[MACE-MPA-0 (machine-learned potential)] Sn3SiGe4 (Amm2, #38): energy relative to the composition-weighted average of SnGe and SiGe in their Fmmm forms = 26.85 meV/atom